formula & case & method & remark & mean static electronic polarizability [Å³] \\
\hline
gaseous Nb(NMe2)5 & name: pentakis(dimethylamido)niobium & ωB97M-V without VV10//ωB97X-D3(BJ) & not checked against measurements & 34.3 \\
gaseous GaH(OiPr) & name: hydrido(isopropoxo)gallium & ωB97M-V without VV10//ωB97X-D3(BJ) & not checked against measurements & 11.6 \\
gaseous RuCl2(CO)2 & name: dicarbonyldichlororuthenium & ωB97M-V without VV10//ωB97X-D3(BJ) & not checked against measurements & 14.2 \\
gaseous ZrH2 & name: zirconium dihydride & ωB97M-V without VV10//ωB97X-D3(BJ) & not checked against measurements & 12.6 \\
gaseous ZnMe2(NCMe) & name: (acetonitrile)dimethylzinc & ωB97M-V without VV10//ωB97X-D3(BJ) & not checked against measurements & 12.6 \\
gaseous GeH3Br & name: bromogermane & ωB97M-V without VV10//ωB97X-D3(BJ) & not checked against measurements & 8.11 \\
gaseous Zr(NMe2)2(OH) & name: bis(dimethylamido)(hydroxo)zirconium & ωB97M-V without VV10//ωB97X-D3(BJ) & not checked against measurements & 19.8 \\
gaseous BiH2 & name: bismuth dihydride & ωB97M-V without VV10//ωB97X-D3(BJ) & not checked against measurements & 7.54 \\